| crystal | space group | functional | atomic volume [Å³ per atom] |
|---|---|---|---|
| Li₂AlGaSeTe₃ | P1 | AM05 | 28 |